First-principles data

* (010)-oriented β-Ga₂O₃ with a hydroxylated surface (terminal OH: 5.8 × 10¹⁴ cm⁻², bridging OH: 5.8 × 10¹⁴ cm⁻²), surface O atom (bonded to H and Ga, and to Ga of the adsorbate; 0.3 Å below the adsorbate-free surface's top heavy atom; one of 2 alike) beside the adsorbed product of the step O-GaMe2* → O-Ga(CH2)* + CH4 (earlier: GaMe3 binds at O-H and loses Me as CH4), surface coverage 0.73 nm⁻²: r2SCAN on r2SCAN+rVV10 geometries (remark: the product may have lower forms) Bader charge of O (ground state) -1.28 e, Bader charge of O (with the core hole, counting its charge) -0.79 e
* amorphous In-Ga-Zn-O (In:Ga:Zn = 2:1:2), O atom (bonded to 1 In, 1 Ga and 1 Zn; 3.41 Å from the defect) at an O vacancy with one H 2.2 Å away (charge -1; as H on metal; the missing O was bonded to 1 In and 3 Zn; the metals nearest to the vacant site are Zn at 1.5 Å, In at 1.9 Å, Zn at 2.4 Å, Zn at 2.5 Å and Zn at 3.7 Å): r2SCAN meta-GGA (remark: such values missed their lab check; a learned potential made the glass; metals trap two of the electrons, and in HSE06 such forms are almost never as stable as charge +1) quadrupole coupling C_Q of ¹⁷O 5.15 MHz, field-gradient asymmetry η 0.22
* wurtzite GaN (space group P63mc), Ca on Ga's site next to S on N's site, charge 0, atom: S with 3 Ga at 2.23 Å and 1 Ca at 2.53 Å, part of the defect: HSE06 ΔSCF on r2SCAN geometries (remark: such values missed their lab check, which had only other elements) core-level S 2p binding-energy shift (relative to S on N's site at charge +1) -0.78 eV
* Ni2Si (space group Pnma), Hf on Ni's site, the lowest of the inequivalent sites, rich limits set by the pure elements or spontaneous vacancies, ignoring other compounds: r2SCAN meta-GGA (remark: not checked against measurements) solution energy (Ni-rich, Hf from bulk Hf) 0.89 eV, solution energy (Si-rich, Hf from bulk Hf) 0.10 eV
* a-HfO₂/a-InGa₃Zn₂O₈ stack, In atom (bonded to 5 O at 2.04 to 2.34 Å; 2.9 Å from the defect's centre; 3.6 Å into the amorphous InGa3Zn2O8 from the interface) at C on O's site with added H (charge +7; 2.9 Å into the amorphous InGa3Zn2O8 from the interface) in a stack: PBEsol ΔSCF on HSE06 geometries (remark: atoms' shifts narrowly missed their lab check; one small model of the interface; includes a wider rearrangement of the stack; an unsure alignment; atoms move off their sites) core-level In 3d binding-energy shift (relative to the mean line inside the amorphous InGa3Zn2O8 without the defect) 0.63 eV, initial-state part of the In 3d shift (relative to the mean line inside the amorphous InGa3Zn2O8 without the defect) 0.58 eV, final-state (screening) part of the In 3d shift (relative to the mean line inside the amorphous InGa3Zn2O8 without the defect) 0.05 eV
* niobium carbide NbC (space group Fm3̄m, no. 225), fluorine interstitial defect, minimum-energy configuration, F uptake from F₂ gas: r2SCAN+rVV10 on rescaled r2SCAN geometries (remark: not checked against measurements; the defect's cell may have distorted, which slightly raises its energy) solution energy (without zero-point energy) 1.25 eV, solution energy (with zero-point energy from r2SCAN) 1.27 eV
* Si2N2O (space group Cmc21), C on N's site, net spin 0 μB at charge +1 and 1 μB at charge 0: HSE06 hybrid DFT (remark: a lower electronic state was found; such values missed their lab check) emission width at 0 K (electron capture at charge +1) 0.59 eV
* ZrO₂ in the polar orthorhombic Pca2_1 structure with Mg replacing 3.12% of the cations and O vacancies on 1.56% (compensating) and 3.12% (uncompensated) of the O sites, σ = 0, Zr₃₁MgO₆₁ SQS (one configuration), homogeneous P reversal through P4_2/nmc: HSE06 on r2SCAN+rVV10 geometries (remark: not checked against measurements) switching barrier 40.3 meV per formula unit
* monoclinic HfO₂ (space group P2₁/c, no. 14), vacancy–tungsten defect pair (Va_Hf–W_Hf), total magnetic moment 1 μB for q = +1 and 0 μB for q = 0, metastable configuration at q = 0: HSE06 hybrid DFT (remark: one charge is never the lowest (negative U)) transition level above valence band (+1/0) 1.83 eV, transition level below conduction band (+1/0) 3.89 eV
* a-Hf₀.₅Zr₀.₅O₂/a-SiO₂ stack, Hf atom (bonded to 6 O at 1.97 to 2.51 Å; 2.6 Å from the defect's centre; 0.7 Å into the amorphous Hf0.5Zr0.5O2 from the interface) at an O vacancy (charge +2; 2.7 Å into the amorphous Hf0.5Zr0.5O2 from the interface) in a stack: r2SCAN ΔSCF on HSE06 geometries (remark: atoms' shifts narrowly missed their lab check; one small model of the interface; includes a wider rearrangement of the stack; atoms move off their sites; the frozen core made Hf's shifts 21% too large in test molecules) core-level Hf 4f binding-energy shift (relative to the mean line inside the amorphous Hf0.5Zr0.5O2 without the defect) 0.88 eV
* amorphous Ga-Zn oxide (Ga:Zn = 5:1), O atom (bonded to 2 Ga and 2 Zn; to 2 Ga and 1 Zn without the defect; 2.45 Å from the defect) at interstitial H (charge -1; as a hydroxyl; nearest metals Zn at 2.5 Å, Ga at 2.5 Å, Ga at 2.5 Å, Ga at 2.6 Å and Ga at 2.8 Å): LAK on r2SCAN geometries (remark: such values missed their lab check; a learned potential made the glass; metals trap two of the electrons; includes a lasting rearrangement of the glass) quadrupole coupling C_Q of ¹⁷O -2.71 MHz
* 4H-SiC, zinc replacing silicon, hexagonal Si site, spin moment 1 μB in charge state -1 and 0 μB in charge state -2: r2SCAN meta-GGA (remark: this method missed its lab check) transition level above valence band (-1/-2) 0.98 eV, transition level below conduction band (-1/-2) 1.62 eV
* clean NiSi(010) slab (Miller indices referred to the Pnma cell with b shortest), C atom (bonded to 2 C and 2 Co) of intact adsorbed dicobalt hexacarbonyl tert-butylacetylene, surface coverage 0.44 nm⁻²: PBEsol ΔSCF on r2SCAN+rVV10 geometries (remark: not checked against measurements; the thin slab distorts; the surface is metastable, as it has a lower form; partly dissociated, with a bond stretched by over 18%; a bond of the surface opens) core-level C 1s binding-energy shift (relative to C bonded to 2 C and 2 Co in gaseous CCTBA, after adding the adsorbate-free surface's work function) -2.11 eV
* reaction Ru(C6H6)(chd)(g) + 6 Al(C2H5)3(g) → RuAl6(s) + 2 C6H6(g) + 9 C2H4(g) + 9 C2H6(g) + H2(g), chd: 1,3-cyclohexadiene: ωB97M(2) with measured sublimation enthalpies and rev-vdW-DF2's formation energy of the solid (remark: the same calculation in ωB97M-V missed its lab check) reaction enthalpy at 298 K -1.15 eV
* germanium (100) surface in the 2×1 reconstruction with one hydrogen atom bonded to each dimer atom, Ga atom (in C2H6Ga; bonded to 2 C, and to Ge of the surface) of the adsorbed product of the step Ge-H* + GaMe3 → Ge-GaMe2* + CH4, surface coverage 0.78 nm⁻²: PBEsol ΔSCF on r2SCAN+rVV10 geometries (remark: not checked against measurements; the product may have lower forms) core-level Ga 2p3/2 binding-energy shift (relative to Ga bonded to 3 C in gaseous GaMe3) -1.47 eV
* intermetallic OsAl (space group Pm3̄m, no. 221), sodium replacing osmium: r2SCAN meta-GGA (remark: not checked against measurements) solution energy (against bulk Na and bulk Os) 2.26 eV
* gas-phase DEA of the β-diketonate compound Mg(OH)(acac) to neutral Mg(OH) plus the free acetylacetonate anion, acac: acetylacetonato: CCSD(T)//ωB97X-D3(BJ) (remark: not checked against measurements) thermochemical threshold energy at 0 K 2.47 eV
* product complex of the gas-phase abstraction Ir(EtCp)(CO)2 + O → Ir(cyclo[C(CHCH3)CHCHCHCH])(CO)2 + OH, spin triplet: ωB97M-V//ωB97X-D3(BJ) (remark: not checked against measurements) enthalpy at 298 K relative to the separated reactants -117.4 kJ/mol
* amorphous In-Zn mixed oxide with a molar In-to-Zn ratio of 1:2, O atom (bonded to 3 In and 1 Zn; 3.86 Å from the defect) at interstitial H (charge -1; as H on metal; nearest metals Zn at 1.9 Å, In at 1.9 Å, Zn at 1.9 Å, Zn at 3.2 Å and Zn at 3.2 Å): HSE06 on r2SCAN geometries (remark: such values missed their lab check; a learned potential made the glass; usually not the lowest form at this charge; includes a lasting rearrangement of the glass) quadrupole coupling C_Q of ¹⁷O 1.38 MHz
* rutile GeO₂ (space group P4₂/mnm, no. 136), rhodium replacing germanium, total magnetization (μB): 1 for q = 0, 0 for q = -1: HISS (remark: such values missed their lab check) vertical emission energy if radiative (electron capture at charge 0) 1.96 eV, vertical photoionization energy (electron release from charge -1) 3.57 eV, vertical emission energy if radiative (hole capture at charge -1) 1.47 eV, vertical photoionization energy (hole release from charge 0) 3.07 eV
* methanol molecule adsorbed on the clean (110) surface of GaP, non-dissociative adsorption, θ = 0.80 nm⁻²: r2SCAN+rVV10 net Bader charge on the adsorbate 0.01 e, vacuum level shift on adsorption -0.60 eV
* amorphous In-Ga mixed oxide with a molar In-to-Ga ratio of 3:1, In atom (with a share of the trapped electrons; neighbours O at 2.13, 2.20, 2.21, 2.25 and 2.33 Å; nearest metal In at 3.02 Å; 2.36 Å from the defect) at an O vacancy holding one H (charge -1; as H on metal; the missing O was bonded to 4 In; nearest metals In at 1.7 Å, In at 2.3 Å, In at 2.4 Å, In at 2.7 Å and In at 3.2 Å): r2SCAN meta-GGA (remark: a learned potential made the glass; it may ionize in a larger cell; metals trap two of the electrons, and in HSE06 such forms are almost never as stable as charge +1) gain of s electrons in the atom's sphere (relative to the same atom without the defect) 0.09
* amorphous In-Zn mixed oxide with a molar In-to-Zn ratio of 1:1, O atom (bonded to 2 In and 2 Zn; 3.32 Å from the defect) at an O vacancy (charge +2; the missing O was bonded to 4 In; nearest metals In at 1.7 Å, In at 2.5 Å, In at 2.7 Å, In at 2.7 Å and Zn at 3.5 Å): LAK on r2SCAN geometries (remark: such values missed their lab check; a learned potential made the glass; the structure isn't a minimum in HSE06) quadrupole coupling C_Q of ¹⁷O -3.75 MHz
* isolated Zr adatom on Mg(0001): r2SCAN+rVV10 distance to the nearest Mg atom (at the easiest hop's saddle) 2.84 Å, height above the clean surface's outermost atom (at the easiest hop's saddle) 2.01 Å, magnitude of its Hirshfeld spin moment (at the easiest hop's saddle) 2.38 μB